DFT results

[DFT-r2SCAN] Al4TiO8 (C2/m, monoclinic): energy of formation = -3.3 eV per atom
[r2SCAN+rVV10] C16H17NO5 (P-1): energy of formation = -0.3 eV per atom